DFT results

According to CCSD(T)//ωB97X-D3(BJ), dissociative electron attachment to gas-phase WO2I yielding WO2⁻ + I (remark: not checked against measurements; some of this molecule's thresholds have a large triples correction; includes a large, rough spin-orbit shift; spin-contaminated) has a thermochemical onset at 0 K of 1.29 eV. At the PBE0-D3(BJ)//ωB97X-D3(BJ) level, the gas-phase DEA channel W(OH)4 + e⁻ → W(OH)3⁻ + OH (remark: not checked against measurements) shows a thermochemical onset at 0 K of 3.47 eV. According to ωB97M-V//ωB97X-D3(BJ), the gas-phase dissociative ionization e⁻ + SiF(NH2) → Si(NH2)⁺ + F + 2 e⁻ (remark: not checked against measurements) has a thermochemical onset at 0 K of 13.02 eV. According to CCSD(T)//ωB97X-D3(BJ), the reaction InClBr(g) + e⁻ → InBr(g) + Cl⁻(g) (remark: not checked against measurements) has a thermochemical onset at 0 K of -1.70 eV. According to r2SCAN-D4//ωB97X-D3(BJ), the reaction RuOCl2(g) + e⁻ → RuOCl(g) + Cl⁻(g) (remark: not checked against measurements; a ground state's spin is unsure) has a thermochemical onset at 0 K of 0.06 eV. According to r2SCAN-D4//ωB97X-D3(BJ), the electron-induced loss of a singly charged fluorine cation from gas-phase SiHFClBr leaving neutral SiHClBr and 2 free electrons (remark: not checked against measurements) has a thermochemical onset at 0 K of 23.93 eV. According to r2SCAN-D4//ωB97X-D3(BJ), the gas-phase ion-pair formation e⁻ + AlCl(SMe) → AlCl⁺ + SMe⁻ + e⁻ (remark: not checked against measurements) has a thermochemical onset at 0 K of 9.31 eV. According to CCSD(T)//ωB97X-D3(BJ), the gas-phase dissociative electron attachment e⁻ + B(OMe)3 → B(OMe)2 + OCH3⁻ (remark: not checked against measurements) has a thermochemical onset at 0 K of 4.29 eV.